Computed values

crystal & space group & case & measured & method & remark & result \\
\hline
RbLi2OCl & No. 123 & - & - & RS-DDH & - & onset of strong absorption (10 per μm) 6.332 eV; reflectance at 589 nm 5.240 %; refractive index at 589 nm 1.594; extinction coefficient at 589 nm 0.000; refractive index at 193 nm 1.923; extinction coefficient at 193 nm 0.179 \\
Rb2NaAlCl6 & No. 225 & - & - & HSE06 & - & onset of strong absorption (10 per μm) 7.366 eV; reflectance at 589 nm 6.136 %; refractive index at 589 nm 1.659; extinction coefficient at 589 nm 0.000; refractive index at 193 nm 1.923; extinction coefficient at 193 nm 0.065 \\
dipotassium peroxide (KO) & No. 136 & - & - & MS2 & - & onset of strong absorption (10 per μm) 5.661 eV; reflectance at 589 nm 5.878 %; refractive index at 589 nm 1.640; extinction coefficient at 589 nm 0.000; refractive index at 193 nm 1.846; extinction coefficient at 193 nm 0.264 \\
potassium bismuth disulfide (KBiS2) & No. 164 & - & - & PBEsol & - & onset of strong absorption (10 per μm) 2.227 eV; reflectance at 589 nm 35.08 %; refractive index at 589 nm 3.887; extinction coefficient at 589 nm 0.256; refractive index at 193 nm 0.929; extinction coefficient at 193 nm 1.097 \\
NaBC & No. 194 & - & - & TM & - & onset of strong absorption (10 per μm) 1.434 eV; reflectance at 589 nm 29.86 %; refractive index at 589 nm 2.998; extinction coefficient at 589 nm 1.056; refractive index at 193 nm 1.729; extinction coefficient at 193 nm 1.381 \\
CsKMgSe2 & No. 119 & - & - & r2SCAN & - & onset of strong absorption (10 per μm) 3.175 eV; reflectance at 589 nm 15.37 %; refractive index at 589 nm 2.289; extinction coefficient at 589 nm 0.008; refractive index at 193 nm 1.587; extinction coefficient at 193 nm 1.313 \\
RbLi2CuSe2 & No. 107 & - & - & r2SCAN & - & onset of strong absorption (10 per μm) 3.494 eV; reflectance at 589 nm 14.40 %; refractive index at 589 nm 2.223; extinction coefficient at 589 nm 0.000; refractive index at 193 nm 1.582; extinction coefficient at 193 nm 1.445 \\
Rb2KIrO6 & No. 225 & - & - & MS0 & - & onset of strong absorption (10 per μm) 1.555 eV; reflectance at 589 nm 58.65 %; refractive index at 589 nm 2.592; extinction coefficient at 589 nm 3.489; refractive index at 193 nm 2.188; extinction coefficient at 193 nm 0.040 \\
CsNaMgSe2 & No. 119 & - & - & HSE12 & - & onset of strong absorption (10 per μm) 4.461 eV; reflectance at 589 nm 11.90 %; refractive index at 589 nm 2.054; extinction coefficient at 589 nm 0.000; refractive index at 193 nm 2.141; extinction coefficient at 193 nm 1.229 \\
Pb6SiO8 & No. 216 & - & - & HSE06 & - & onset of strong absorption (10 per μm) 4.096 eV; reflectance at 589 nm 13.20 %; refractive index at 589 nm 2.141; extinction coefficient at 589 nm 0.000; refractive index at 193 nm 1.856; extinction coefficient at 193 nm 1.311 \\
MgZn3O4 & No. 139 & - & - & PBEsol & - & onset of strong absorption (10 per μm) 3.322 eV; reflectance at 589 nm 15.76 %; refractive index at 589 nm 2.316; extinction coefficient at 589 nm 0.000; refractive index at 193 nm 2.075; extinction coefficient at 193 nm 0.882 \\
1T-SnSe2 & P-3m1 & - & refractive index = 3.26 (at 589 nm, middle principal value) & r²SCAN+D3(BJ) & - & onset of strong absorption (10 per μm) 1.788 eV; reflectance at 589 nm 33.25 %; refractive index at 589 nm 3.596; extinction coefficient at 589 nm 0.652; refractive index at 193 nm 1.500; extinction coefficient at 193 nm 2.727 \\
K2TiTeO6 & No. 225 & - & - & DD-r²SCANH & - & onset of strong absorption (10 per μm) 4.715 eV; reflectance at 589 nm 12.51 %; refractive index at 589 nm 2.095; extinction coefficient at 589 nm 0.000; refractive index at 193 nm 1.484; extinction coefficient at 193 nm 1.176 \\
CsInF2Cl2 & No. 123 & - & - & r2SCAN & - & onset of strong absorption (10 per μm) 5.748 eV; reflectance at 589 nm 6.103 %; refractive index at 589 nm 1.656; extinction coefficient at 589 nm 0.000; refractive index at 193 nm 1.891; extinction coefficient at 193 nm 0.335 \\
Be2TeO & No. 65 & - & - & mBJ & - & onset of strong absorption (10 per μm) 4.011 eV; reflectance at 589 nm 18.14 %; refractive index at 589 nm 2.472; extinction coefficient at 589 nm 0.155; refractive index at 193 nm 2.495; extinction coefficient at 193 nm 1.842 \\
InSb2O4Br & No. 123 & - & - & evGW0@r²SCAN & - & onset of strong absorption (10 per μm) 3.747 eV; reflectance at 589 nm 17.79 %; refractive index at 589 nm 2.459; extinction coefficient at 589 nm 0.000; refractive index at 193 nm 2.805; extinction coefficient at 193 nm 2.249 \\
Sn6SiO8 & F-43m & - & - & MS1 & - & onset of strong absorption (10 per μm) 2.996 eV; reflectance at 589 nm 21.25 %; refractive index at 589 nm 2.709; extinction coefficient at 589 nm 0.070; refractive index at 193 nm 1.461; extinction coefficient at 193 nm 1.334 \\
P3O4Br & No. 123 & - & - & mTASK & - & onset of strong absorption (10 per μm) 1.895 eV; reflectance at 589 nm 32.19 %; refractive index at 589 nm 3.467; extinction coefficient at 589 nm 0.704; refractive index at 193 nm 2.278; extinction coefficient at 193 nm 1.499 \\
beryllium telluride (BeTe) & No. 136 & - & BeTe (F-43m): refractive index = 2.65 (at 589 nm) & SOGGA11-X & - & onset of strong absorption (10 per μm) 5.898 eV; reflectance at 589 nm 16.48 %; refractive index at 589 nm 2.366; extinction coefficient at 589 nm 0.000; refractive index at 193 nm 4.293; extinction coefficient at 193 nm 0.974 \\
KAsS2 & P-3m1 & - & - & HSE06 & - & onset of strong absorption (10 per μm) 2.478 eV; reflectance at 589 nm 31.17 %; refractive index at 589 nm 3.528; extinction coefficient at 589 nm 0.001; refractive index at 193 nm 0.939; extinction coefficient at 193 nm 2.410 \\
cesium hexafluorotitanate(IV) (Cs2TiF6) & No. 225 & - & - & vdW-DF2 & - & onset of strong absorption (10 per μm) 4.858 eV; reflectance at 589 nm 5.860 %; refractive index at 589 nm 1.639; extinction coefficient at 589 nm 0.000; refractive index at 193 nm 1.548; extinction coefficient at 193 nm 0.009 \\
YSeCl & No. 216 & at the lattice parameters of LaSeCl & - & AM05 & - & onset of strong absorption (10 per μm) 2.969 eV; reflectance at 589 nm 22.10 %; refractive index at 589 nm 2.774; extinction coefficient at 589 nm 0.000; refractive index at 193 nm 1.411; extinction coefficient at 193 nm 1.503 \\
CaSn2S3 & No. 139 & - & - & PBEsol & doubtful: the k-mesh, or the interpolation on it, may be too coarse & onset of strong absorption (10 per μm) 0.589 eV \\
BaSn2S3 & No. 139 & - & - & r2SCAN & - & onset of strong absorption (10 per μm) 1.501 eV; reflectance at 589 nm 40.90 %; refractive index at 589 nm 3.805; extinction coefficient at 589 nm 1.633; refractive index at 193 nm 1.776; extinction coefficient at 193 nm 1.480 \\
NaAuF2 & No. 194 & - & - & r2SCAN & - & onset of strong absorption (10 per μm) 2.354 eV; refractive index at 589 nm 2.428; refractive index at 193 nm 1.454; extinction coefficient at 193 nm 0.687 \\
rubidium iodate (RbIO3) & No. 31 & at the lattice parameters of CsIO3 & - & GW (G0W0 from r²SCAN) & - & onset of strong absorption (10 per μm) 5.106 eV; reflectance at 589 nm 9.285 %; refractive index at 589 nm 1.877; extinction coefficient at 589 nm 0.000; refractive index at 193 nm 2.146; extinction coefficient at 193 nm 0.806 \\
Mg5ZnO6 & P-6m2 & - & - & PBEsol & - & onset of strong absorption (10 per μm) 4.234 eV; reflectance at 589 nm 9.370 %; refractive index at 589 nm 1.882; extinction coefficient at 589 nm 0.000; refractive index at 193 nm 1.973; extinction coefficient at 193 nm 0.428 \\
Ca2MgSe3 & No. 71 & - & - & WC & - & onset of strong absorption (10 per μm) 3.293 eV; reflectance at 589 nm 22.93 %; refractive index at 589 nm 2.838; extinction coefficient at 589 nm 0.000; refractive index at 193 nm 2.036; extinction coefficient at 193 nm 2.331 \\
YLiO2 & No. 166 & - & - & r2SCAN & - & onset of strong absorption (10 per μm) 4.838 eV; reflectance at 589 nm 8.882 %; refractive index at 589 nm 1.849; extinction coefficient at 589 nm 0.000; refractive index at 193 nm 2.224; extinction coefficient at 193 nm 0.566 \\
Mg4CdZnO6 & No. 164 & - & - & B1WC & - & onset of strong absorption (10 per μm) 4.673 eV; reflectance at 589 nm 8.795 %; refractive index at 589 nm 1.843; extinction coefficient at 589 nm 0.000; refractive index at 193 nm 1.990; extinction coefficient at 193 nm 0.410 \\
Rb2NaScCl6 & No. 225 & at the lattice parameters of Rb2NaAlCl6 & - & HSE06 & - & onset of strong absorption (10 per μm) 5.939 eV; reflectance at 589 nm 6.882 %; refractive index at 589 nm 1.711; extinction coefficient at 589 nm 0.000; refractive index at 193 nm 1.954; extinction coefficient at 193 nm 0.749 \\
Li2SrPbAs2 & No. 164 & - & - & HSE06 & - & onset of strong absorption (10 per μm) 1.701 eV; reflectance at 589 nm 51.27 %; refractive index at 589 nm 5.287; extinction coefficient at 589 nm 1.968; refractive index at 193 nm 1.328; extinction coefficient at 193 nm 1.718 \\